DFT results

Q: What does r2SCAN with spin–orbit coupling give for C5H8Cu2N4 (Pna21)?
A: The valence-band spin splitting is 0.00 meV and the conduction band spin-splitting energy is 0.00 meV.